DFT results

Task: estimate the r²SCAN result for a bromine interstitial in Al3Ni2 in #164 (another low site, Br next to 6 Al and 1 Ni, host Ni displaced off the lattice sites, 0.78 Å from the nearest ideal Ni site).
Answer: closest Br-Al contact 2.30 Å and closest Br-Ni contact 2.75 Å